Computed values

Compound & Space group & Case & Method & Remark & Result \\
\hline
ScVB$_{2}$O$_{6}$ & R$\bar{3}$, rhombohedral & - & AK13 & - & computed bandgap 1.17 eV \\
Mo$_{5}$Al$_{2}$C$_{2}$N & R$\bar{3}$m, rhombohedral & at 15 GPa & PBEsol & - & electronic DOS in a window of about ±0.2 eV centered on the Fermi energy 0.772 states/eV per atom \\
PdTeSe & Pmn21 & - & r2SCAN & - & E$_{f}$ -0.29 eV atom⁻¹ \\
AgCuBi$_{2}$O$_{2}$S$_{2}$ & P$\bar{4}$m2, tetragonal & - & HSE06+D3(BJ) & - & computed minimum vertical band gap 1.765 eV; harmonic average of the effective mass of holes over crystal directions 0.536 m0; median photon energy hν for optical transitions 5.507 eV \\
V$_{4}$Mn$_{5}$O$_{12}$ & C2/c, monoclinic & - & r2SCAN & - & lattice parameter a 8.553 angstrom; cell length b 8.644 angstrom; lattice parameter c 13.24 angstrom; density ρ 4.790 g/cm3; mean nearest-neighbour (NN) spacing 1.992 angstrom; lattice angle β of the conventional cell 108.2 degrees \\
VTaSiC$_{3}$ & P3m1, trigonal & +1% uniaxial strain along [1-100], other dimensions held & optB88-vdW & - & electronic DOS in a window of about ±0.2 eV centered on the Fermi energy 0.476 states/eV per atom \\
In$_{5}$Ga$_{2}$PSb$_{6}$ & R3m, rhombohedral & - & vdW-DF2 & - & computed bandgap 0.00 eV \\
Sc$_{2}$FeIr$_{2}$CoAl$_{2}$ & P$\bar{4}$m2, tetragonal & - & HSE06 & - & computed bandgap 0.00 eV \\
Ba2ZnAl & Imm2 & - & LDA & doubtful & electronic DOS in a window of about ±0.2 eV centered on the Fermi energy 0.796 states/eV per atom \\
C$_{18}$H$_{16}$N$_{2}$O$_{4}$ & P$\bar{1}$, triclinic & - & r2SCAN+D3(BJ) & - & computed bandgap 2.74 eV \\
YLu2NbO7 & Cmcm & - & r2SCAN & - & harmonic average of the effective mass of holes over crystal directions 2.202 m0 \\
MgNi$_{8}$ & I4/mmm, tetragonal & - & PBEsol & - & computed bandgap 0.00 eV \\
Zr3PdNi3As4 & Pm & - & r2SCAN & - & V/N 16.6 Å3/atom \\
Ni$_{2}$AuAgPb$_{4}$ & P2/m, monoclinic & - & PET-OMat-S (machine-learned potential) & - & Hill-averaged shear modulus G$_{H}$ 19.53 GPa; E$_{VRH}$ 53.10 GPa; Poisson's ratio (Hill) 0.359; polycrystalline longitudinal elastic wave velocity v$_{l}$ 2.776 km/s; S-wave velocity of the polycrystalline material 1.301 km/s; elastic-constant Debye temperature T$_{D}$ 154.5 K \\
AgPd2Zn & P4/mmm & started as Cmmm & PET-MAD-S 1.6 (machine-learned potential) & - & Hill-averaged shear modulus G$_{H}$ 32.68 GPa; E$_{VRH}$ 90.55 GPa; energy per atom referenced to the Fm$\bar{3}$m structure 5.48 meV per atom; Poisson's ratio (Hill) 0.385; polycrystalline longitudinal elastic wave velocity v$_{l}$ 4.071 km/s; S-wave velocity of the polycrystalline material 1.759 km/s \\
Sr$_{4}$CaS$_{5}$ & I4/mmm, tetragonal & - & MS2 & - & V/N 26.7 Å3/atom \\